Calculations on Al substituting for Ni at the Σ5 (210)[001] symmetric tilt grain boundary in NiAl with the CsCl structure (boundary-plane supercell of 0.73 nm² containing one antisite atom) with DFT-r2SCAN (remark: not checked against measurements; the host has moments that may be an artifact) yield a Rice-Wang change in the work of separation per antisite atom (negative if embrittling) (antisite atom at its most stable site on either fracture surface) of -1.06 eV, a change in the work of separation per area (antisite atom at its most stable site on either fracture surface) of -0.23 J/m² and a free-surface segregation energy from a substitutional site in bulk NiAl (negative if bound) (antisite atom at its most stable site on either fracture surface) of -2.16 eV.
Calculations on Al substituting for Ru at the Σ9 (221)[1-10] symmetric tilt grain boundary in CsCl-type RuAl (boundary-plane supercell of 0.80 nm² containing one antisite atom) with DFT-PBEsol (remark: not checked against measurements) yield a Rice-Wang change in the work of separation per antisite atom (negative if embrittling) (antisite atom at its most stable site on either fracture surface) of -1.42 eV.
Calculations on Al substituting for Co at the coincidence interface of CoAl(110) with Si-terminated 3C-SiC(111) (one antisite atom per 0.90 nm², matched at 8:11 surface cells, rotated by 12.4°, SiC strained by 3.1% and -3.3%) with DFT-PBEsol (remark: the same calculation in r2SCAN missed its lab check; an idealized interface, with no sites tried inside the SiC; the host has moments that may be an artifact; the interface was relaxed in a higher electronic state) yield a Rice-Wang change in the work of separation per antisite atom (negative if embrittling) (antisite atom on the CoAl fracture surface) of -0.80 eV.
With RPBE, we obtain for Si substituting for Ti at the metastable form of the coincidence interface of C54 TiSi2(001) with N-terminated TiN(111) (1 antisite per 1.38 nm², 7:19 surface-cell coincidence, twist 4.2°, TiN strain -3.1% and -3.6%, axes set so that a < b < c) (remark: the same calculation in r2SCAN missed its lab check; an idealized interface, with no sites tried inside the TiN; the clean interface may be only metastable; the fracture surfaces are metastable; the host has moments that may be an artifact; the conductor would break within itself first) a Rice-Wang change in the work of separation per antisite atom (negative if embrittling) (antisite atom on the TiN fracture surface) of -3.90 eV.
Calculations on Mo substituting for Si at the coincidence interface of tetragonal MoSi2(110) with β-Si3N4(0001) (3:1 surface-cell coincidence at 29.9° rotation, Si3N4 strained by 3.1% and 2.8%, one antisite atom per 0.53 nm²) with DFT-r2SCAN (remark: this method missed its lab check; an idealized interface, with no sites tried inside the Si3N4; the fracture surfaces are metastable; includes a transfer of charge that parted faces wouldn't have) yield a Rice-Wang change in the work of separation per antisite atom (negative if embrittling) (antisite atom on the Si3N4 fracture surface) of 2.10 eV and a change in the work of separation per area (antisite atom on the Si3N4 fracture surface) of 0.63 J/m².
Calculations on substitutional Ni on Si sites at the (101) twin boundary of MnP-type NiSi (boundary-plane supercell of 1.01 nm² containing one antisite atom) with DFT-PBEsol (remark: not checked against measurements; the fracture surfaces are metastable) yield a Rice-Wang change in the work of separation per antisite atom (negative if embrittling) (antisite atom at its most stable site on either fracture surface) of -0.72 eV.
Calculations on Al-for-Cu substitution at the (112)[1-10] symmetric tilt grain boundary in the θ phase CuAl2 (boundary-plane supercell of 0.83 nm² containing one antisite atom) with RPBE (remark: not checked against measurements; the fracture surfaces are metastable) yield a Rice-Wang change in the work of separation per antisite atom (negative if embrittling) (antisite atom left where the cleavage finds it) of -0.19 eV.
With RPBE, we obtain for Si substituting for Ti at the metastable form of the coincidence interface of C54 TiSi2(001) with N-terminated wurtzite AlN(000-1) (1 antisite per 0.79 nm², 4:9 surface-cell coincidence, twist 0.1°, AlN strain 2.5% and 1.9%, axes set so that a < b < c) (remark: the same calculation in r2SCAN missed its lab check; an idealized interface, with no sites tried inside the AlN; the clean interface may be only metastable; the conductor would break within itself first; includes a transfer of charge that parted faces wouldn't have) a Rice-Wang change in the work of separation per antisite atom (negative if embrittling) (antisite atom on the AlN fracture surface) of -3.31 eV.
With RPBE+D4, we obtain for Ni substituting for Si at the coincidence interface of Pnma NiSi(010) with two sheets of graphene (one antisite atom per 1.13 nm², matched at 4:21 surface cells, rotated by 12.6°, graphene strained by 2.4% and 1%) (remark: the same calculation in r2SCAN missed its lab check; an idealized interface, with no sites tried inside the graphene) a Rice-Wang change in the work of separation per antisite atom (negative if embrittling) (antisite atom on the NiSi fracture surface) of 0.03 eV.
With RPBE, we obtain for Mo substituting for Si at the coincidence interface of tetragonal MoSi2(110) with Ti(0001) (1 antisite/0.71 nm², supercell matching 4:9 surface cells, rotation θ = 0.1°, ε(Ti) = 2.8%, 2.5%) (remark: the same calculation in r2SCAN missed its lab check; an idealized interface, with no sites tried inside the Ti; a lower, rearranged form isn't counted; the conductor would break within itself first) a Rice-Wang change in the work of separation per antisite atom (negative if embrittling) (antisite atom on the Ti fracture surface) of 1.42 eV.
With RPBE, we obtain for the Ti_Si substitutional defect at the coherent heterointerface of C54 TiSi2(001) and α-quartz SiO2(0001) (O-terminated) (1 antisite per 0.59 nm², 1:1 surface-cell coincidence, twist 0.1°, SiO2 strain -2.9% and -3.4%, axes set so that a < b < c) (remark: the same calculation in r2SCAN missed its lab check; an idealized interface, with no sites tried inside the SiO2; the conductor would break within itself first; the fracture surfaces are metastable; the bare oxygen-rich face may have a lower form) a Rice-Wang change in the work of separation per antisite atom (negative if embrittling) (antisite atom on the TiSi2 fracture surface) of 0.91 eV.
With RPBE, we obtain for Ru on the Al site at the coincidence interface between RuAl(110) and Si-terminated 3C-SiC(111) (13:20 surface-cell coincidence at 16.1° rotation, SiC strained by 0.8% and -1.3%, one antisite atom per 1.64 nm²) (remark: the same calculation in r2SCAN missed its lab check; an idealized interface, with no sites tried inside the SiC) a Rice-Wang change in the work of separation per antisite atom (negative if embrittling) (antisite atom on the RuAl fracture surface) of 0.64 eV.
Calculations on Co on an interfacial Si site (coincidence interface, Si-terminated CoSi2(111) / N-terminated WC-type TaN(0001)) (7:12 surface-cell coincidence at 10.9° rotation, TaN strained by -2.2% and -2.2%, one antisite atom per 0.86 nm²) with DFT-PBEsol (remark: the same calculation in r2SCAN missed its lab check; an idealized interface, with no sites tried inside the TaN; a lower structure may exist; the clean interface may be only metastable; the conductor would break within itself first; the fracture surfaces are metastable) yield a Rice-Wang change in the work of separation per antisite atom (negative if embrittling) (antisite atom on the CoSi2 fracture surface) of -0.71 eV.
Calculations on Si substituting for Co at the coincidence interface of Si-terminated CoSi2(111) with Si-terminated 3C-SiC(111) (9:13 surface-cell coincidence at 13.9° rotation, SiC strained by 1.5% and 1.5%, one antisite atom per 1.10 nm²) with RPBE (remark: the same calculation in r2SCAN missed its lab check; an idealized interface, with no sites tried inside the SiC) yield a Rice-Wang change in the work of separation per antisite atom (negative if embrittling) (antisite atom on the CoSi2 fracture surface) of -1.28 eV.
With RPBE, we obtain for Mo-for-Si substitution at the CSL interface of tetragonal MoSi2(110) and WC-type TaN(0001) (N-terminated) (4:9 surface-cell coincidence at 0.1° rotation, TaN strained by 2.8% and 2.5%, one antisite atom per 0.71 nm²) (remark: the same calculation in r2SCAN missed its lab check; an idealized interface, with no sites tried inside the TaN; the fracture surfaces are metastable) a Rice-Wang change in the work of separation per antisite atom (negative if embrittling) (antisite atom on the TaN fracture surface) of -0.58 eV.
Calculations on W-for-Si substitution at the CSL interface of tetragonal WSi2(110) and WC-type TaN(0001) (Ta-terminated) (4:9 surface-cell coincidence at 0.2° rotation, TaN strained by 3.1% and 2.3%, one antisite atom per 0.71 nm²) with RPBE (remark: the same calculation in r2SCAN missed its lab check; an idealized interface, with no sites tried inside the TaN; the conductor would break within itself first) yield a Rice-Wang change in the work of separation per antisite atom (negative if embrittling) (antisite atom on the WSi2 fracture surface) of -0.31 eV.
Calculations on scandium substituted for aluminum at the coincidence-site-lattice (CSL) interface of Al3Sc(111) and Ru(0001) (1 antisite/0.87 nm², supercell matching 3:13 surface cells, rotation θ = 16.1°, ε(Ru) = 2.7%, 2.7%) with DFT-r2SCAN (remark: this method missed its lab check; an idealized interface, with no sites tried inside the Ru; the conductor would break within itself first) yield a Rice-Wang change in the work of separation per antisite atom (negative if embrittling) (antisite atom on the Ru fracture surface) of -0.28 eV and a change in the work of separation per area (antisite atom on the Ru fracture surface) of -0.05 J/m².
Calculations on Ti substitution for Si at the (113) TB of C54 TiSi2 (one antisite atom per 0.72 nm², with a the shortest axis and c the longest) with DFT-r2SCAN (remark: not checked against measurements; the fracture surfaces are metastable) yield a Rice-Wang change in the work of separation per antisite atom (negative if embrittling) (antisite atom at its most stable site on either fracture surface) of -0.42 eV, a change in the work of separation per area (antisite atom at its most stable site on either fracture surface) of -0.09 J/m² and a free-surface segregation energy from a substitutional site in bulk TiSi2 (negative if bound) (antisite atom at its most stable site on either fracture surface) of -2.25 eV.
Calculations on Cu substituting for Al at the coincidence interface of Al-terminated θ-CuAl2(001) with TiN(001) (1:4 surface-cell coincidence at 0° rotation, TiN strained by 0.3% and 0.3%, one antisite atom per 0.72 nm²) with RPBE (remark: the same calculation in r2SCAN missed its lab check; an idealized interface, with no sites tried inside the TiN) yield a Rice-Wang change in the work of separation per antisite atom (negative if embrittling) (antisite atom on the CuAl2 fracture surface) of 0.13 eV.
With DFT-r2SCAN, we obtain for Ni-for-Si substitution at the Σ5 (210)[001] STGB of fluorite NiSi2 (boundary-plane supercell of 1.30 nm² containing one antisite atom) (remark: not checked against measurements; the cut leaves faces that lie above the crystal's plain ones) a Rice-Wang change in the work of separation per antisite atom (negative if embrittling) (antisite atom at its most stable site on either fracture surface) of 0.99 eV, a change in the work of separation per area (antisite atom at its most stable site on either fracture surface) of 0.12 J/m² and a free-surface segregation energy from a substitutional site in bulk NiSi2 (negative if bound) (antisite atom at its most stable site on either fracture surface) of 0.78 eV.
Calculations on W substituting for Si at the tetragonal WSi2(110)/N-terminated TiN(111) coincidence interface (4:9 surface-cell coincidence at 0.2° rotation, TiN strained by 1.2% and 0.4%, one antisite atom per 0.71 nm²) with RPBE (remark: the same calculation in r2SCAN missed its lab check; an idealized interface, with no sites tried inside the TiN) yield a Rice-Wang change in the work of separation per antisite atom (negative if embrittling) (antisite atom on the TiN fracture surface) of 0.85 eV.
With DFT-r2SCAN, we obtain for Si substituting for Co at the coincidence interface of Si-terminated CoSi2(111) with Ti(0001) (1 antisite/0.86 nm², supercell matching 7:12 surface cells, rotation θ = 10.9°, ε(Ti) = -2.2%, -2.2%) (remark: this method missed its lab check; an idealized interface, with no sites tried inside the Ti; the partner has distorted; the fracture surfaces are metastable; the host has moments that may be an artifact; the interface was relaxed in a higher electronic state; the conductor would break within itself first) a Rice-Wang change in the work of separation per antisite atom (negative if embrittling) (antisite atom on the CoSi2 fracture surface) of -1.29 eV and a change in the work of separation per area (antisite atom on the CoSi2 fracture surface) of -0.24 J/m².
Calculations on Ru replacing Al at the coincidence heterointerface of RuAl(110) and the Ta-terminated (0001) face of WC-prototype TaN (6:10 surface-cell coincidence at 24.7° rotation, TaN strained by 1.6% and -0.5%, one antisite atom per 1.51 nm²) with DFT-r2SCAN (remark: this method missed its lab check; an idealized interface, with no sites tried inside the TaN; the host has moments that may be an artifact; may not be fully relaxed; the conductor would break within itself first) yield a Rice-Wang change in the work of separation per antisite atom (negative if embrittling) (antisite atom on the RuAl fracture surface) of 0.58 eV and a change in the work of separation per area (antisite atom on the RuAl fracture surface) of 0.06 J/m².
With DFT-r2SCAN, we obtain for Al substituting for Sc at the Σ5 (210)[001] symmetric tilt grain boundary in L12 Al3Sc (one antisite atom per 1.12 nm²) (remark: not checked against measurements) a Rice-Wang change in the work of separation per antisite atom (negative if embrittling) (antisite atom at its most stable site on either fracture surface) of -0.41 eV, a change in the work of separation per area (antisite atom at its most stable site on either fracture surface) of -0.06 J/m² and a free-surface segregation energy from a substitutional site in bulk Al3Sc (negative if bound) (antisite atom at its most stable site on either fracture surface) of -0.85 eV.